crystal & system & theory & remark & ⁷¹Ga QCC (C_Q) [MHz] \\
\hline
low-density amorphous InGaZnO4 (5.53 g/cm³) & Ga atom (bonded to 5 O; 3.26 Å from the defect) at an O vacancy (charge +2; the missing O was bonded to 3 In and 1 Ga; nearest metals Ga at 2.1 Å, In at 2.3 Å, In at 2.6 Å, In at 2.6 Å and Ga at 3.3 Å) & LAK on r2SCAN geometries & such values missed their lab check; a learned potential made the glass; includes a lasting rearrangement of the glass; the sign means little, as η is near 1 & 11.0 \\